Calculated properties

- iodine adatom layer on the silicon-terminated (111) surface of TiSi2 in the C54 structure, 1.36 nm² of surface per periodic cell: r2SCAN+rVV10//rev-vdW-DF2 (remark: not checked against measurements; the surface itself rearranges; at best metastable in rev-vdW-DF2) average formation energy per adsorbate at a coverage of 8.8 nm⁻², relative to gas-phase I2 -0.94 eV